Calculated properties

We ran MS0 on the (100) surface of CaPdMnGe2 (I-4m2) (4.1 Å film) (remark: doubtful) and found that its spin polarization around the Fermi energy is -13.80 %.

We ran HSEsol on the (10-10) surface plane of GdCd₃ (P6₃/mmc) (d_slab = 11.4 Å) and found that its spin polarization around the Fermi energy is 3.59 % and its largest local spin magnetic moment μ_spin is 7.340 μ_B.

When a (001) film of Co2Pt (about 11 Å thick, with Fe for the outermost Co) is calculated with WC (remark: doubtful), the spin polarization around the Fermi energy is -73.35 %.

When the (10-11) surface plane of U₂PN₂ (P-3m1) (d_slab = 5.8 Å) is calculated with PBEsol, the spin polarization around the Fermi energy is 77.67 %.